| compound | space group | case | functional | remark | result |
|---|---|---|---|---|---|
| orthorhombic TiTaAl₂ | No. 65 | - | BEEF-vdW | - | density of states within about 0.2 eV of the Fermi level 0.622 states/eV per atom; mean Fermi velocity 4.317 10⁵ m/s; Drude plasma energy (mean over directions) 5.086 eV; resistivity times mean free path, ρλ (mean over directions) 9.999 10⁻¹⁶ Ω m² |
| monoclinic PtS₆F₂ | No. 12 | - | rVV10 | - | volume 20.3 Å³ per atom |
| rhombohedral tellurium(VI) oxide (TeO₃) | No. 167 | -0.8% axial strain in the [0001] direction | DFT (PBEsol) | doubtful: two programs disagree under PBEsol | computed smallest direct gap 1.300 eV |
| cubic V₄GeTe₈ | No. 216 | - | PBEsol+DMFT | - | computed band gap 0.00 eV |
| ReO3-type scandium(III) fluoride | - | - | r2SCAN meta-GGA | - | static dielectric constant 7.4 |
| tetragonal ordered Mg₀.₅Hg₀.₅Se | No. 115 | biaxially strained by +3.6% in the (001) plane | r2SCAN meta-GGA | - | lowest optical phonon at the zone centre (negative if imaginary) 43.00 cm⁻¹; mean lattice thermal conductivity at 300 K 1.903 W/(m K); lattice thermal conductivity across the c axis at 300 K 2.166 W/(m K); lattice thermal conductivity along the c axis at 300 K 1.377 W/(m K); mean lattice thermal conductivity at 300 K with a single isotope of each element 1.921 W/(m K) |
| trigonal Hf₂ZrS₃Te₃ | No. 156 | - | r²SCAN+rVV10 | - | lowest optical phonon at the zone centre (negative if imaginary) 18.21 cm⁻¹ |
| tetragonal TiNbAu | No. 129 | - | r2SCAN meta-GGA | - | resistivity from phonons at 300 K (in the basal plane) 23.31 μΩ cm; resistivity from phonons at 300 K (along c) 45.49 μΩ cm; electron-phonon coupling constant λ 0.605; electrons' mean free path at 300 K 3.824 nm |
| In3B2P3As2 | Imm2 | - | BEEF-vdW | - | computed band gap 0.00 eV |
| rhombohedral Cu₂TeI₆ | No. 148 | - | HSE06+D3 | - | lattice constant a 7.313 Å; lattice constant c 21.45 Å; density 5.096 g/cm³; mean distance to the nearest neighbour 2.580 Å |
| C2SbO3 | C2/m | - | OFR2 | - | hole mass (harmonic mean over directions) 0.743 m_e |
| hexagonal LaPt₄Pd | No. 187 | - | DFT (PBEsol) | - | computed band gap 0.00 eV |
| tetragonal Mg₄Bi₂O | No. 139 | - | r2SCAN meta-GGA | doubtful: the gap is so narrow that the bands may be inverted | electron effective mass 0.23 electron masses |
| tetragonal ordered NaIn₀.₅Al₀.₅Se₂ | No. 82 | - | r2SCAN meta-GGA | - | lowest optical phonon at the zone centre (negative if imaginary) 56.66 cm⁻¹ |
| tetragonal K₂NaPO₄ | No. 82 | using the K₂NaSbO₄ cell parameters | RS-DDH | - | computed band gap 7.21 eV |
| trigonal ordered PtS₀.₅Se₁.₂₅Te₀.₂₅ | No. 156 | biaxially strained by +1.5% in the (0001) plane | HSE06+D3(BJ) | - | volume 19.0 Å³ per atom |